- SnSiO$_4$ (#149), P312 atomic arrangement with 12% mixed pairs: vdW-DF (remark: doubtful: it includes the strain energy of another functional's geometry) energy relative to the P63 order -4.192 meV/atom